Computed values

Si substituting for Cu at the (211) twin boundary in θ-CuAl2, on a Cu site at a distance of 0.5 Å from the grain boundary plane, 1 solute atom per 0.74 nm² of boundary / r2SCAN (remark: not checked against measurements) / segregation energy from substitutional solution in the CuAl2 bulk (negative when the solute is bound) 0.02 eV